[r²SCAN+rVV10 shifted to the HSE06 gap] Nb2Te9 (P-1): calculated energy difference ΔE (absorption onset minus band gap) = 0.10 eV, photon energy hν at the 10 per micron onset of direct absorption = 1.41 eV, α_dir(589 nm) = 29 per μm, η_max of an ideal 0.5 μm thick solar cell (direct transitions only) = 27.6 %
[r²SCAN+rVV10 shifted to the HSE06 gap] monoclinic Br4Ca4Si (C2/m, #12): calculated energy difference ΔE (absorption onset minus band gap) = 0.11 eV, photon energy hν at the 10 per micron onset of direct absorption = 2.16 eV, α_dir(589 nm) = 7.9 per μm, η_max of an ideal 0.5 μm thick solar cell (direct transitions only) = 26.5 %
[r²SCAN shifted to the HSE06 gap] orthorhombic AgF8Li2Rh (Cmmm, #65): calculated energy difference ΔE (absorption onset minus band gap) = 0.01 eV, photon energy hν at the 10 per micron onset of direct absorption = 2.89 eV, α_dir(589 nm) = 2.1 per μm, η_max of an ideal 0.5 μm thick solar cell (direct transitions only) = 15.8 %
[r²SCAN+rVV10 shifted to the HSE06 gap] orthorhombic Ba3OP2 (Pbam, #55): calculated energy difference ΔE (absorption onset minus band gap) = 0.57 eV, photon energy hν at the 10 per micron onset of direct absorption = 1.94 eV, α_dir(589 nm) = 12 per μm, η_max of an ideal 0.5 μm thick solar cell (direct transitions only) = 23.8 %
[r²SCAN+rVV10 shifted to the HSE06 gap] monoclinic Br4F2K2Re (C2/m, #12): calculated energy difference ΔE (absorption onset minus band gap) = 0.18 eV, photon energy hν at the 10 per micron onset of direct absorption = 3.35 eV, α_dir(589 nm) = 0.00 per μm, η_max of an ideal 0.5 μm thick solar cell (direct transitions only) = 3.6 %
[r²SCAN+rVV10 shifted to the HSE06 gap] tetragonal K2S11Sn2Y4 (P4/ncc, #130): calculated energy difference ΔE (absorption onset minus band gap) = 0.84 eV, photon energy hν at the 10 per micron onset of direct absorption = 3.53 eV, α_dir(589 nm) = 0.00 per μm, η_max of an ideal 0.5 μm thick solar cell (direct transitions only) = 3.6 %
[r²SCAN+rVV10 shifted to the HSE06 gap] orthorhombic As4Na4Sr3 (Immm, #71): calculated energy difference ΔE (absorption onset minus band gap) = 0.30 eV, photon energy hν at the 10 per micron onset of direct absorption = 2.31 eV, α_dir(589 nm) = 6.2 per μm, η_max of an ideal 0.5 μm thick solar cell (direct transitions only) = 8.1 %
[r²SCAN shifted to the HSE06 gap] orthorhombic CsCuF6Hg (Imma, #74): calculated energy difference ΔE (absorption onset minus band gap) = 0.33 eV, photon energy hν at the 10 per micron onset of direct absorption = 3.41 eV, α_dir(589 nm) = 0.00 per μm, η_max of an ideal 0.5 μm thick solar cell (direct transitions only) = 4.5 %